amorphous HfO2 with 6.7 F per nm², etch step HCl(g) → Cl (on 1 Hf) + H (on 1 O) (HCl splitting its H-Cl bond, starting over Hf and O), 1.19 nm² cell / HSE06-D3(BJ)//r²SCAN+rVV10 (remark: not checked against measurements; one patch of a glass that a learned potential made; the surface is metastable, as it has a lower form) / adsorption energy E_ads prior to reaction, with negative values for exothermic adsorption: -0.55 eV / ΔE_rxn (separated reactants → product): -1.14 eV
two-atom system of uncharged He and Si in free space, lowest electronic state found, spin-unrestricted / scalar-relativistic r²SCAN / S² expectation value at an internuclear distance of 2 Å: 2.01 / S² expectation value at an internuclear distance of 2.2 Å: 2.01 / S² expectation value at an internuclear distance of 2.4 Å: 2.01 / S² expectation value at an internuclear distance of 2.6 Å: 2.01
amorphous InGaZnO_x (In/Ga/Zn molar ratio 10/1/1), In atom (bonded to 5 O and 1 H; to 6 O without the defect; 2.39 Å from the defect) at an O vacancy holding one H (charge +1; as H on metal; the missing O was bonded to 2 In and 1 Ga; nearest metals Ga at 2.0 Å, In at 2.4 Å, In at 2.7 Å, In at 3.1 Å and In at 3.3 Å) / LAK on r²SCAN geometries (remark: such values missed their lab check, which had only other elements; a learned potential made the glass; the sign means little, as η is near 1) / ¹¹⁵In quadrupolar coupling constant C_Q: 243 MHz
dissociation of adsorbed AlH₃I into adsorbed AlH₂I and H on Cu(111) / harmonic transition-state theory on optB88-vdW//rev-vdW-DF2 (remark: the same calculation in rev-vdW-DF2 missed its lab check on barriers; the path may not begin at the reactant's pose; the saddle is mainly another motion than the bond's breaking) / log₁₀(k_−1/s⁻¹), reverse step, per site with θ = 1 for each reacting adsorbate, T = 300 °C: 10.6
amorphous indium gallium oxide (1:1 In:Ga) with one O replaced by N, at an O site originally bonded to Ga at 2.02 Å, In at 2.09 Å, In at 2.17 Å, In at 2.33 Å / DD-PBE0 (remark: a learned potential made the glass; not checked against measurements, and a related check on crystals missed; one site in one model) / O-vacancy filling reaction energy vs. ½N₂ (q_empty = 0, q_filled = -1, E_F at CBM, favorable below zero): -0.58 eV / O-vacancy filling reaction energy vs. ½N₂ (q_empty = +2, q_filled = -1, E_F at CBM, favorable below zero): -2.84 eV
two-atom system of uncharged P and Sn in free space, lowest electronic state found, classical scattering by the repulsive part of the potential, by centre-of-mass energy / scalar-relativistic Hartree-Fock (remark: not checked against measurements) / transport cross section at 100 eV: 4.08 Å² / transport cross section at 300 eV: 2.43 Å² / transport cross section at 1000 eV: 1.28 Å² / transport cross section at 3000 eV: 0.610 Å²
amorphous InGaZnO_x (In/Ga/Zn molar ratio 2/1/3), O atom (bonded to 2 In and 1 Ga; 3.71 Å from the defect) at interstitial H (charge -1; as a hydroxyl; nearest metals Zn at 2.5 Å, Zn at 2.6 Å, In at 2.7 Å, In at 2.9 Å and Zn at 2.9 Å) / DFT-r2SCAN (remark: not checked against measurements; a learned potential made the glass; it may ionize in a larger cell; metals trap two of the electrons, and in HSE06 such forms are almost never as stable as charge +1; without the cell's charged background, about 0.2 eV higher per unit of positive charge; with the core hole its sign may differ) / initial-state chemical shift of the O 1s binding energy from its mean in the defect-free film: -0.14 eV / initial-state ΔBE(O 1s) vs. the same atom without the defect: -0.19 eV
WGe₂ (tungsten digermanide) [Pnma, #62], r2SCAN structure, axes b < a < c / LAK + Boltzmann transport with a constant relaxation time (remark: the same calculation in r2SCAN missed its lab check on Hall coefficients for a constant mean free path; a component's sign depends on the scattering that is assumed) / weak-field ordinary Hall coefficient at 295 K with the magnetic field along the a axis: -3.16 ×10⁻¹⁰ m³/C / initial slope dρ_H/dB of the ordinary Hall resistivity for B ∥ b at 295 K (negative if electron-like): -76.1 ×10⁻¹⁰ m³/C / low-field ordinary R_H (295 K, H ∥ c): -54.2 ×10⁻¹⁰ m³/C / 295 K ordinary Hall coeff. (low field, avg. over directions, − for electrons, + for holes): -44.5 ×10⁻¹⁰ m³/C
polar orthorhombic (Pca21) Hf0.5Zr0.5O2 with Ba on 6.25% of the cation sites and compensating vacancies on 3.12% of the O sites, stress-free, one quasi-random Hf15Zr15Ba2O62 cell / r²SCAN+rVV10 / calculated density: 8.072 g/cm³ / effective frequency of the polar phonons: 295 cm⁻¹
monoclinic gallium oxide, vacancy-assisted diffusion of substitutional N on O sites, path: the lowest for long-range travel along one line, charge +1 / DFT-PBEsol (remark: a rival form or path lies close; not checked against measurements) / lowest eigenvalue of the saddle-point elastic dipole tensor relative to the orientation-averaged ground state (positive for lattice expansion): -4.2 eV / intermediate principal component of the activation elastic dipole, saddle point minus orientation-averaged ground state (positive if it expands the crystal): -0.9 eV / largest principal value of the saddle-point elastic dipole tensor relative to the orientationally averaged ground-state dipole tensor (positive for lattice expansion): 2.4 eV
D022 VNi₃ [I4/mmm, #139], (100) top surface, current in that plane and perpendicular to [010], single crystal with fully diffuse surfaces / r²SCAN + a Boltzmann size-effect model (remark: not checked against measurements; its bulk resistivity comes from a calculation that missed its lab check) / line resistivity at 295 K (5 nm CD, aspect ratio 1): 34.3 μΩ-cm / line resistivity at 295 K (10 nm CD, aspect ratio 1): 23.2 μΩ-cm / line resistivity at 295 K (20 nm CD, aspect ratio 1): 17.6 μΩ-cm
Cr(CO)₆(ads) on a-Al₂O₃, OH site density 7.2 /nm², coverage 0.90 per nm², intact / r²SCAN+rVV10 (remark: not checked against measurements; one small patch, and a learned potential made the glass; the surface is metastable, as it has a lower form; a bond of the surface opens) / E_ad (negative values indicate attraction to the surface): -0.81 eV